DFT results

formula	case	functional	remark	quadrupole coupling C_Q of ¹¹⁵In [MHz]
a-InGaZnO4 obtained at a quenching rate of 270 K ps⁻¹	In atom (bonded to 5 O; to 6 O without the defect; 3.76 Å from the defect) at an O vacancy holding one H (charge +1; as H on metal; the missing O was bonded to 1 In, 1 Ga and 2 Zn; nearest metals Zn at 1.6 Å, In at 2.2 Å, Zn at 2.6 Å, Ga at 3.1 Å and In at 3.4 Å)	HSE06 on r2SCAN geometries	such values missed their lab check, which had only other elements; a learned potential made the glass; includes a lasting rearrangement of the glass	200